formula  symmetry  functional  result
Na3CrV2Se6  C2/m  r²SCAN  average Na Bader charge 0.85 e; average Cr Bader charge 1.28 e; average V Bader charge 1.44 e; average Se Bader charge -1.12 e
Ba₆Pt₂CuBr₃  C2/m, no. 12  r²SCAN+rVV10  average Ba Bader charge 1.23 e; average Pt Bader charge -1.74 e; average Cu Bader charge -1.26 e; average Br Bader charge -0.88 e
KSrAsCl₆  P312, no. 149  r²SCAN+rVV10  average K Bader charge 0.87 e; average Sr Bader charge 1.63 e; average As Bader charge 1.38 e; average Cl Bader charge -0.65 e
Sr₂Sn₃O₈  C2/m, no. 12  r²SCAN  average Sr Bader charge 1.66 e; average Sn Bader charge 2.51 e; average O Bader charge -1.35 e
Ba₄As₂S  Fd-3m, no. 227  r²SCAN+rVV10  average Ba Bader charge 1.33 e; average As Bader charge -1.89 e; average S Bader charge -1.54 e
Hf₃In  I4/mmm, no. 139  r²SCAN  average Hf Bader charge 0.41 e; average In Bader charge -1.24 e
Sc₃Rh₄Ge  P4/mmm, no. 123  r²SCAN  average Sc Bader charge 1.57 e; average Rh Bader charge -1.18 e; average Ge Bader charge 0.01 e
Ag₂VF₈  C2/m, no. 12  r²SCAN+rVV10  average Ag Bader charge 1.12 e; average V Bader charge 2.61 e; average F Bader charge -0.61 e